[r2SCAN meta-GGA] SrBi2O6 (P-31m), Ti substituting for Bi, 1 in 6: ΔE_sub = -4.96 eV
[r2SCAN+rVV10] H2MnPCO6 (C2/m), Si_{P}, 1 in 4 (remark: doubtful: it includes the strain energy of another functional's geometry): ΔE_sub = -0.39 eV
[rVV10] W4Se3Te5 (P3m1), As substituting for Te (site 3 of 5), 1 in 15: ΔE_sub = 0.44 eV
[DFT (PBEsol)] Cr3Si-type Mo3Si, Ga_{Mo}, 1 in 24: ΔE_sub = 1.60 eV
[HSE06 hybrid DFT] Cu2CrSe4 (P-42m), V substituting for Cr, 1 in 4 (remark: doubtful: it includes the strain energy of another functional's geometry): ΔE_sub = -2.24 eV
[r2SCAN+D3(BJ)] VPt3S8 (P-3m1), Rh_{Pt} (site 1 of 2), 1 in 9: ΔE_sub = -0.03 eV
[DFT (PBEsol)] In3Ga4P6As (Imm2), Se_{P} (site 3 of 6), 1 in 12: ΔE_sub = 0.50 eV
[HSE06+D3(BJ)] HfS3 (P2_1/m), Y_{Hf}, 1 in 8 (remark: doubtful: it includes the strain energy of another functional's geometry): ΔE_sub = 0.71 eV
[DFT (PBEsol)] HfCo4Ga3 (P4/mmm), W_{Hf}, 1 in 4 (remark: doubtful: two programs disagree under PBEsol): ΔE_sub = 1.62 eV
[HSE06 hybrid DFT] Rh2CuAl (P4/mmm), Ga substituting for Al, 1 in 8 (remark: doubtful: it includes the strain energy of another functional's geometry): ΔE_sub = 0.69 eV
[vdW-DF-C09] MgTe (R3m), As_{Te} (site 1 of 3), 1 in 21 (remark: doubtful: it includes the strain energy of another functional's geometry): ΔE_sub = 2.14 eV
[optB88-vdW] Sn3GeSi2N8 (R3m), C substituting for N (next to 2 Si and 2 Sn), 1 in 16 (remark: doubtful: it includes the strain energy of another functional's geometry): ΔE_sub = 3.04 eV
[DFT (PBEsol)] Cu3SbSe4 (I-42m), Zr substituting for Sb, 1 in 4: ΔE_sub = -2.49 eV
[PET-OMAD-S (machine-learned potential)] Sr4SbAs (P4/mmm), Ca substituting for Sr, 1 in 16: ΔE_sub = 0.02 eV
[r2SCAN meta-GGA] Ag2HgSnSe2Te2 (C2), Pb_{Ag}, 1 in 8: ΔE_sub = 0.14 eV
[r2SCAN meta-GGA] Pb2SeS (P4/nmm), Sb substituting for Pb (next to 1 S and 5 Se), 1 in 16 (remark: doubtful): ΔE_sub = 1.40 eV
[r2SCAN meta-GGA] beta-WB (Cmcm), C substituting for B, 1 in 14: ΔE_sub = 2.94 eV
[vdW-DF3-opt2] AgGeTaO5 (C2/c), Mg substituting for Ag, 1 in 4 (remark: doubtful: it includes the strain energy of another functional's geometry): ΔE_sub = -2.99 eV
[DFT (PBEsol)] Nb5WC3N3 (P3m1), B_{N} (site 2 of 3), 1 in 12: ΔE_sub = 2.33 eV
[optB88-vdW] AuAg2GeSe4 (I-4), Sb_{Ag} (site 2 of 2), 1 in 8 (remark: doubtful: it includes the strain energy of another functional's geometry): ΔE_sub = -0.45 eV
[r2SCAN meta-GGA] Pt6Cu5 (P1), Mn_{Cu} (site 4 of 5), 1 in 15: ΔE_sub = -1.10 eV
[HSE06 hybrid DFT] Pd4Ag (C2/m), Cu substituting for Pd (next to 4 Ag and 8 Pd), 1 in 28 (remark: doubtful: it includes the strain energy of another functional's geometry): ΔE_sub = -0.32 eV
[PET-OMat-S (machine-learned potential)] CaMg2Au2 (P2/m), Ni_{Au}, 1 in 12: ΔE_sub = 1.32 eV
[optPBE-vdW] ZrNi2Si2 (I4/mmm), Sb substituting for Si, 1 in 10: ΔE_sub = 1.65 eV